Calculated properties

According to HSE06, the (11-20) surface of Ni2PdPt in R-3m (4.0 Å film) (remark: doubtful) has a work function of 4.34 eV.
At the r²SCAN level, a Pb substitutional on Al (site 2 of 6) in Al6BAs7 in R3m (1 in 24) shows a lattice constant a of 3.955 Å, a lattice constant c of 68.15 Å, a mean distance from the doped site to its 4 nearest neighbours of 2.707 Å and a change in volume per atom of 1.496 %.
According to GGA-PBEsol, Ni substituting for Mn in MnB in Cmcm (1 in 12) has a density of states within about 0.4 eV of the Fermi level of 0.649 states/eV per atom, a spin polarisation near the Fermi level of 17.57 %, a net spin moment of the cell of 17.21 μB and a largest spin moment on one atom of 1.737 μB.
According to r²SCAN, an Ag substitutional on Ni (site 5 of 5) in Ni5Pd7Co2 in P3m1 (6.67% Ag) has a density of states within about 0.4 eV of the Fermi level of 1.028 states/eV per atom, a spin polarisation near the Fermi level of -63.83 %, a net spin moment of the cell of 30.08 μB and a largest spin moment on one atom of 2.214 μB.